DFT results

monoclinic intermetallic HfTi2Zn2Al2 (space group Cm), Cm ordered phase, 70% dissimilar pairs | SevenNet-0 (machine-learned potential) | formation energy: -0.34 eV per atom